LaNbGe (lanthanum niobium germanide) (P4/nmm, No. 129) / HSE06 hybrid DFT / softest optical mode frequency at q = 0 (negative if unstable) 81.51 1/cm
LaCu₄In₂ intermetallic (I4/mmm, No. 139) / PET-MAD-S 1.6 (machine-learned potential) / softest optical mode frequency at q = 0 (negative if unstable) 13.02 1/cm
CaMg₃H₄As₄ (P2, No. 3) / MACE-MPA-0 (machine-learned potential) / softest optical mode frequency at q = 0 (negative if unstable) 54.00 1/cm
Ti₃TaAl₂N₂ (titanium tantalum aluminum nitride) (P3m1, No. 156) / PET-MAD-S 1.6 (machine-learned potential) / softest optical mode frequency at q = 0 (negative if unstable) 88.09 1/cm
PtCuAl₂ intermetallic (P6̄m2, No. 187) / MACE-MPA-0 (machine-learned potential) / softest optical mode frequency at q = 0 (negative if unstable) 82.36 1/cm
MoP2 (C2/m) / r2SCAN meta-GGA / softest optical mode frequency at q = 0 (negative if unstable) 187.7 1/cm
RuAuZnSn intermetallic (F4̄3m, No. 216) / MACE-MPA-0 (machine-learned potential) / softest optical mode frequency at q = 0 (negative if unstable) 89.76 1/cm
HfCuSn intermetallic (P6̄m2, No. 187) / SevenNet-l3i5 (machine-learned potential) / softest optical mode frequency at q = 0 (negative if unstable) 85.30 1/cm
BaSnO₃ (barium stannate) (R3̄c, No. 167), keeping the PbSnO₃ lattice / r2SCAN meta-GGA (remark: doubtful: this method may have relaxed the cell to another structure than the given one) / softest optical mode frequency at q = 0 (negative if unstable) 143.7 1/cm
Ta₅NbRh₂ intermetallic (P4̄m2, No. 115) / PET-OMAD-S (machine-learned potential) / softest optical mode frequency at q = 0 (negative if unstable) 90.51 1/cm
SrMoF₆ (strontium molybdenum fluoride) (P312, No. 149) / r2SCAN meta-GGA (remark: doubtful: two programs disagree under PBEsol) / softest optical mode frequency at q = 0 (negative if unstable) -50.87 1/cm
BeZn₂STe₂ (P6₃mc, No. 186), biaxial ε∥ = -3%, (112̄0) plane / DFT (PBEsol) / softest optical mode frequency at q = 0 (negative if unstable) 25.39 1/cm
CaVSb₂ (calcium vanadium antimonide) (R3m, No. 160) / r2SCAN meta-GGA / softest optical mode frequency at q = 0 (negative if unstable) 104.5 1/cm
Rh₂Cu₃ intermetallic (I4/mmm, No. 139), under 16 GPa pressure / r2SCAN meta-GGA / softest optical mode frequency at q = 0 (negative if unstable) 115.9 1/cm
L12 CrPt₃ (Pm3̄m, No. 221), +2.25% (110) biaxial strain, out-of-plane dimension fixed / DFT (PBEsol) / softest optical mode frequency at q = 0 (negative if unstable) 109.3 1/cm
GdCuMnGe₂ (gadolinium copper manganese germanide) (I4̄m2, No. 119) / HSE06 hybrid DFT / softest optical mode frequency at q = 0 (negative if unstable) 87.58 1/cm
Y₂InC (yttrium indium carbide) (R3̄m, No. 166) / DFT (PBEsol) / softest optical mode frequency at q = 0 (negative if unstable) 67.77 1/cm / basal-plane ρe-ph at 300 K 42.69 uOhm cm / phonon-limited resistivity along the c axis at 300 K 99.72 uOhm cm / dimensionless electron–phonon coupling λel-ph 0.434 / electron mean free path (EMFP) at 300 K 4.375 nm
Cs₂LiInCl₆ (cesium lithium indium chloride) (P3̄m1, No. 164), ε_[11̄00] = +1.5%, uniaxial / DFT (PBEsol) / softest optical mode frequency at q = 0 (negative if unstable) 32.36 1/cm
Sr₃GeO (Pm3̄m, No. 221), keeping the Ca₃GeO lattice / SOGGA / softest optical mode frequency at q = 0 (negative if unstable) 57.82 1/cm
In₄PNSb₂ (Amm2, No. 38) / HSE06 hybrid DFT / softest optical mode frequency at q = 0 (negative if unstable) 36.98 1/cm
Ta₃Co₂Cu intermetallic (P3̄m1, No. 164) / PET-OMat-S (machine-learned potential) / softest optical mode frequency at q = 0 (negative if unstable) 64.02 1/cm
Rb₄SSe (P4/mmm, No. 123), biaxial ε∥ = -0.5%, (001) plane / HSE03+SOC / softest optical mode frequency at q = 0 (negative if unstable) 46.22 1/cm
Pd₃Zn intermetallic (I4/mmm, No. 139) / HSE12s / softest optical mode frequency at q = 0 (negative if unstable) 126.3 1/cm
cubic CaZrF6 (Fm-3m) / r2SCAN meta-GGA / softest optical mode frequency at q = 0 (negative if unstable) 18.17 1/cm
Au2ZnGeTe4 (I-4) / DFT (PBEsol) / softest optical mode frequency at q = 0 (negative if unstable) 23.83 1/cm
Sc₄Ga₃Si₅ (scandium gallium silicide) (Cm, No. 8) / r2SCAN meta-GGA / softest optical mode frequency at q = 0 (negative if unstable) 87.86 1/cm
NaMgAu₂In₂ intermetallic (P3̄m1, No. 164) / HSE06 hybrid DFT / softest optical mode frequency at q = 0 (negative if unstable) 41.79 1/cm
NiPt₃ intermetallic (Pmmm, No. 47) / MACE-MPA-0 (machine-learned potential) / softest optical mode frequency at q = 0 (negative if unstable) 73.03 1/cm
ZrTi₂Pt₃Si₃ (zirconium titanium platinum silicide) (P3m1, No. 156), biaxial ε∥ = +2%, (0001) plane / DFT (PBEsol) / softest optical mode frequency at q = 0 (negative if unstable) 71.35 1/cm / mean electronic dielectric constant ε∞ 17.93 / zero-frequency electronic refractive index (directional average) 4.234
wurtzite magnesium telluride (P6₃mc, No. 186), strained +3% in shear between [112̄0] and [11̄00] / r2SCAN meta-GGA / softest optical mode frequency at q = 0 (negative if unstable) 40.95 1/cm / mean electronic dielectric constant ε∞ 4.953 / zero-frequency electronic refractive index (directional average) 2.226
GeSn₆C (P3m1, No. 156) / DFT (PBEsol) / softest optical mode frequency at q = 0 (negative if unstable) 22.42 1/cm
TaWRu₄Pt₂ intermetallic (I4/mmm, No. 139) / SevenNet-l3i5 (machine-learned potential) / softest optical mode frequency at q = 0 (negative if unstable) -80.65 1/cm